Calculated properties

Task: estimate the r²SCAN result for Mn2Co4Ga intermetallic in R-3m.
Answer: density 8.38 g/cm³, energy above competing phases 24 meV/atom, cohesive energy 4.20 eV/atom and states at Fermi level 0.38 per eV per atom

Q: What does r²SCAN+rVV10 give for VTe in P4/nmm?
A: The density is 5.79 g/cm³, the energy above competing phases is 310 meV/atom and the cohesive energy is 4.02 eV/atom.

Task: estimate the r²SCAN+U result for Cu4O3(O2) in C2/c.
Answer: density 6.07 g/cm³ and energy above competing phases 83 meV/atom

Task: estimate the PBEsol result for CsMoO3F in P-421m.
Answer: density 5.01 g/cm³ and energy above competing phases -1 meV/atom

Task: estimate the r²SCAN result for Mo3Mn in P4/mmm.
Answer: density 9.47 g/cm³, energy above competing phases 104 meV/atom, cohesive energy 4.93 eV/atom and states at Fermi level 0.73 per eV per atom

Task: estimate the r²SCAN result for TiFeOs2 in Fm-3m.
Answer: density 14.39 g/cm³, cohesive energy 6.65 eV/atom and states at Fermi level 0.73 per eV per atom

Q: What does r²SCAN+rVV10 give for aluminum tungsten oxide (AlWO5) in P-3?
A: The density is 6.39 g/cm³, the energy above competing phases is 70 meV/atom and the cohesive energy is 6.24 eV/atom.

Task: estimate the r²SCAN result for Ba2Hf7O16 in R-3.
Answer: density 9.14 g/cm³, energy above competing phases 46 meV/atom and cohesive energy 7.46 eV/atom